Formula  Symmetry  Case  Method  Remark  Result
VW2NbS8  Pmm2  neutral V-on-W antisite (site 2 of 2), 24-atom cell  r2SCAN+rVV10  -  electronic DOS in a window of about ±0.4 eV centered on the Fermi energy 0.283 states/eV per atom; spin polarization P close to the Fermi level -23.98 %; total spin magnetic moment of the cell 3.811 μB; max. atomic spin moment ms 1.194 μB
V12CdHgGe2  No. 202  -  revPBE  doubtful  electronic DOS in a window of about ±0.4 eV centered on the Fermi energy 1.378 states/eV per atom
Co4NiSi10  C2/m  -  r²SCAN  -  electronic DOS in a window of about ±0.4 eV centered on the Fermi energy 0.256 states/eV per atom
IrCoPd2As2  No. 31  Ni-on-Pd substitution (Ni_Pd) (13-fold site), 12.5% Ni  GGA-PBE  -  electronic DOS in a window of about ±0.4 eV centered on the Fermi energy 0.455 states/eV per atom